According to r2SCAN+U and HSE06, trirutile Cr2MoO6 has a static k value of 21.5.
At the r2SCAN and r2SCAN+rVV10 level, YAsS3 (space group Ama2) shows a static k value of 10.0.
According to r²SCAN, InPO4 (space group Pnma) has a static k value of 8.9.
According to r²SCAN, La2(SeO4)3 (space group R-3c) has a static k value of 6.6.
According to r²SCAN, LaWO4Cl (space group Pnma) has a static k value of 18.8.
At the r²SCAN level, KCd4P3 (space group R-3m) shows a static k value of 26.8.
According to r²SCAN, SmSbO4 (space group P2_1/c) has a static k value of 14.7.
According to r2SCAN+U and HSE06, LiMoO2 (space group R-3m) has a static k value of 16.7.
At the r²SCAN level, augelite (Al2(PO4)(OH)3) shows a static k value of 5.6.
At the r²SCAN level, Mg4NF5 (space group C2/m) shows a static k value of 11.7.
According to r²SCAN, Rb2LiAsO4 (space group Cmc21) has a static k value of 7.2.
At the r2SCAN+U+rVV10 and HSE06 level, CrSbF10 (space group P2_1/c) shows a static k value of 4.5.
According to r2SCAN and r2SCAN+rVV10, Ba2AuP (space group Fm-3m) has a static k value of 31.5.
At the r2SCAN and HSE06 level, Gd2CF2 (space group P-3m1) shows a static k value of 31.3.
According to r2SCAN+U and HSE06, Ca2CrZrO6 (space group P2_1/c) has a static k value of 37.2.
According to r2SCAN+U+rVV10 and HSE06, C6H12MnO14P2 (space group P-1) has a static k value of 4.9.
According to r2SCAN and r2SCAN+rVV10, Rb2TeSe4 (space group C2/m) has a static k value of 14.3.
According to r²SCAN, NdTa7O19 (space group P-6c2) has a static k value of 38.2.
According to r²SCAN, orthorhombic perovskite SrHfO3 (space group Pnma) has a static k value of 29.5. Experiment gives it a static permittivity of 31 (ceramic, at 1 MHz).
According to r²SCAN, Mg2AlTaN4 (space group Pmn2_1) has a static k value of 9.1.
According to r²SCAN, Cu2MoO4 (space group Fddd) has a static k value of 8.1.
According to r²SCAN, KCa4(BO3)3 (space group Ama2) has a static k value of 14.6.
According to r²SCAN, CuMo2SbO8 (space group C2/c) has a static k value of 24.6.
At the r²SCAN level, Zn2GeS4 (space group I-42m) shows a static k value of 8.3.